Simulation summary

At the MACE-MPA-0+D3(BJ) (machine-learned potential) level, InSbSe2Te in R3m, No. 160 (-2% biaxial strain in the (0001) plane) shows an energy relative to the unstrained cell of 5.023 meV/atom and a mean in-plane stress, positive in tension of -1.506 GPa.